Calculated properties

r²SCAN run on Sr2Pt2Sn [C2/c], neutral Sr vacancy finished: total magnetic moment change ΔM upon vacancy formation = 0.00 Bohr magnetons
r²SCAN run on aluminum monoxycarbide [R-3m] finished: bulk modulus B = 204 GPa
r²SCAN run on orthorhombic lithium copper vanadate (001) surface finished: IP = 6.72 eV
r²SCAN run on GaSn2Ta5 (100) surface [I4/mcm] finished: γ_surf = 2.10 J m⁻²
HSE run on As2MnO6 [P-31m] finished: maximum local magnetic moment = 4.36 Bohr magnetons, μ_0M_s = 0.00 T, lowest energy among non-FM spin configurations, referenced to FM = -4 meV per magnetic atom
revTPSS run on GaTi2 [P6_3/mmc] finished: ρ_calc = 5.84 g/cc, total DOS at the Fermi energy = 1.19 per eV per atom
RPBE run on Tm2GeTe [R-3m], (10-14) surface (remark: on (10−14), next to Ge and Tm, at a higher saddle than the lowest, with the bond at 1.44 Å) finished: RPBE transition-state energy for N2 dissociation = 1.772 eV
r²SCAN+rVV10 run on In36TcTe18Se17 [P3m1] (remark: the magnetic order is undecided) finished: magnetization M = 0.04 Bohr magnetons per atom